Calculated properties

Compound & Space group & System & Method & Remark & Result \\
\hline
aqueous-phase rupture of the Si–H bond of Si(OH)$_3$-H by the OH⁻ anion, with the N(CH$_3$)$_4$⁺ cation & - & 3 further explicit waters, etchant at 1 mol/L, its parts already together, associative path & ωB97M-V/C-PCM//B3LYP-D4 & this method missed its lab check & Gibbs energy of the reactant complex relative to the separated reactants (25 °C) -27.1 kJ/mol; Gibbs energy of the first transition state relative to the separated reactants (Si-O forms, 25 °C) 19.7 kJ/mol; Gibbs energy of the intermediate relative to the separated reactants (adduct, 25 °C) -3.9 kJ/mol; Gibbs energy of the second transition state relative to the separated reactants (Si-H breaks and H transfer, 25 °C) 24.6 kJ/mol; Gibbs energy of the product complex relative to the separated reactants (25 °C) -104.9 kJ/mol \\
Pd_4/θ-TaN(0001) with 1 ML NH occupying the next N sites & - & unreacted with the surface & PBEsol & the same calculation in r2SCAN+rVV10 missed its lab check; a lower flat form between the capping groups may have been missed; an idealized termination & energy of the heaped or upright form less the flat-lying form -1.19 eV \\
hexagonal La$_2$O$_3$ & P-3m1 & $\mathrm{Co_{La}}$ defect, charge +1, spin 5/2, about C3v symmetry, nucleus: La with 7 O at 2.36 to 2.67 Å, 3.99 Å from the atom with the most spin, mean of 6 alike & DD-PBE0 on HSE06 geometries & - & net spin on the atom (in its Voronoi cell) 0.004 electrons \\
gaseous OiPr & - & name: isopropoxyl radical & G0W0@ωB97X-D3(BJ)//ωB97X-D3(BJ) & not checked against measurements & binding energy of occupied level 13 (counted from the highest, with levels of like energy grouped) 19.4 eV; binding energy of occupied level 14 (counted from the highest, with levels of like energy grouped) 19.7 eV; binding energy of occupied level 15 (counted from the highest, with levels of like energy grouped) 23.0 eV; binding energy of occupied level 16 (counted from the highest, with levels of like energy grouped) 24.7 eV; binding energy of occupied level 17 (counted from the highest, with levels of like energy grouped) 30.4 eV; binding energy of occupied level 18 (counted from the highest, with levels of like energy grouped) 31.9 eV \\
interstitial H in amorphous In-Sn-Zn oxide (In:Sn:Zn = 3:1:2) & - & mean over sites & HISS & a learned potential made the glass; not checked against measurements & transition level below conduction band (+1/-1, counting only the hydride at -1) -0.85 eV \\
amorphous Ga$_2$O$_3$ & - & Ga atom (neighbours O at 1.81, 1.84 and 1.87 Å; H at 1.60 Å; nearest metal Ga at 3.04 Å; 1.6 Å from the defect) at an O vacancy holding two H (charge +2; as one H on metal and a hydroxyl; the missing O was bonded to 3 Ga; nearest metals Ga at 1.8 Å, Ga at 1.9 Å, Ga at 2.3 Å, Ga at 3.0 Å and Ga at 3.7 Å) & r²SCAN & not checked against measurements; a learned potential made the glass; without the cell's charged background, about 0.2 eV higher per unit of positive charge; with the core hole its sign may differ & initial-state Ga 1s binding-energy shift (relative to its element's mean in the defect-free film) 0.61 eV; initial-state Ga 1s binding-energy shift (relative to the same atom without the defect) 0.72 eV \\
amorphous multicomponent oxide with In, Ga and Zn cations in a mole ratio of 1:4:1 & - & Ga atom (bonded to 4 O; 2.84 Å from the defect) at an O vacancy (charge +2; the missing O was bonded to 2 Ga and 2 Zn; nearest metals Ga at 2.0 Å, Zn at 2.4 Å, Ga at 2.8 Å, Zn at 2.9 Å and Zn at 3.3 Å) & r²SCAN & such values missed their lab check; a learned potential made the glass & quadrupole coupling C_Q of ⁷¹Ga 27.6 MHz; field-gradient asymmetry η 0.32 \\
corundum (Al$_2$O$_3$) & - & nearest-neighbor $\mathrm{Ca_{Al}}$–$\mathrm{Ca_{Al}}$ pair, in its lowest form at each charge & DD-r2SCAN & the supercell may bias an open shell's anisotropy; not checked against measurements & lowest principal value of the elastic dipole (positive if it expands the crystal) (charge -1, Fermi level at the valence band top) 23.6 eV; middle principal value of the elastic dipole (positive if it expands the crystal) (charge -1, Fermi level at the valence band top) 46.1 eV; highest principal value of the elastic dipole (positive if it expands the crystal) (charge -1, Fermi level at the valence band top) 54.0 eV \\